Simulation summary

crystal; symmetry; theory; result
monoclinic Ga₂Ca₃Ge₄; #12; r²SCAN; resistivity times mean free path along worst axis 491 ×10⁻¹⁶ Ω m²
orthorhombic Zn₃Rh₄La₂; #64; r²SCAN; resistivity times mean free path along worst axis 35.4 ×10⁻¹⁶ Ω m²
triclinic Ca₂C₂I; #2; r²SCAN; resistivity times mean free path along worst axis 264 ×10⁻¹⁶ Ω m²
ScMnSi; P4/nmm; r²SCAN; resistivity times mean free path along worst axis 31.6 ×10⁻¹⁶ Ω m²
Ba4Ni3C5; C2/m; r²SCAN; resistivity times mean free path along worst axis 186 ×10⁻¹⁶ Ω m²
rhombohedral SnCr₃S₈; #166; r²SCAN; "resistivity times mean free path along worst axis 46.8 ×10⁻¹⁶ Ω m²; spin polarisation of current 28 %"
monoclinic AuPdSb₄; #14; r²SCAN; resistivity times mean free path along worst axis 20.4 ×10⁻¹⁶ Ω m²
orthorhombic SnZnCo; #62; r²SCAN; resistivity times mean free path along worst axis 29.5 ×10⁻¹⁶ Ω m²